ωB97M-V without VV10//ωB97X-D3(BJ) predicts that gaseous ReO2Br (name: bromodioxorhenium) (remark: not checked against measurements) has a mean electronic polarisability at zero frequency of 9.54 Å3.
ωB97M-V without VV10//ωB97X-D3(BJ) gives gaseous TiCpBr3 (name: tribromo(cyclopentadienyl)titanium) (remark: not checked against measurements) a mean electronic polarisability at zero frequency of 22.8 Å3.
ωB97M-V without VV10//ωB97X-D3(BJ) predicts that gaseous BiF (name: bismuth monofluoride) (remark: not checked against measurements) has a mean electronic polarisability at zero frequency of 6.79 Å3.
ωB97M-V without VV10//ωB97X-D3(BJ) gives gaseous Mo(NtBu)(NH2)2 (name: diamido(tert-butylimido)molybdenum) (remark: not checked against measurements; a ground state's spin is unsure) a mean electronic polarisability at zero frequency of 19.4 Å3.
ωB97M-V without VV10//ωB97X-D3(BJ) gives gaseous SnMe2(CF3) (name: dimethyl(trifluoromethyl)tin) (remark: not checked against measurements) a mean electronic polarisability at zero frequency of 12.7 Å3.
ωB97M-V without VV10//ωB97X-D3(BJ) predicts that gaseous InCl(PH3) (name: chloro(phosphine)indium) (remark: not checked against measurements) has a mean electronic polarisability at zero frequency of 13.6 Å3.
ωB97M-V without VV10//ωB97X-D3(BJ) predicts that gaseous GaCl2(NMe3) (name: dichloro(trimethylamine)gallium) (remark: not checked against measurements) has a mean electronic polarisability at zero frequency of 16.2 Å3.
ωB97M-V without VV10//ωB97X-D3(BJ) predicts that gaseous Ge(NMe2)2 (name: bis(dimethylamido)germanium) (remark: not checked against measurements) has a mean electronic polarisability at zero frequency of 15.7 Å3.
ωB97M-V without VV10//ωB97X-D3(BJ) predicts that gaseous MoCp(OMe)2 (name: (cyclopentadienyl)dimethoxomolybdenum) (remark: not checked against measurements) has a mean electronic polarisability at zero frequency of 19.2 Å3.
ωB97M-V without VV10//ωB97X-D3(BJ) gives gaseous GaCl3(SMe2) (name: trichloro(dimethyl sulfide)gallium) (remark: not checked against measurements) a mean electronic polarisability at zero frequency of 17.2 Å3.
ωB97M-V without VV10//ωB97X-D3(BJ) gives gaseous GaBr3(OMe2) (name: tribromo(dimethyl ether)gallium) (remark: not checked against measurements) a mean electronic polarisability at zero frequency of 18.3 Å3.
ωB97M-V without VV10//ωB97X-D3(BJ) gives gaseous CrBr2 (name: chromium dibromide) (remark: not checked against measurements) a mean electronic polarisability at zero frequency of 11.5 Å3.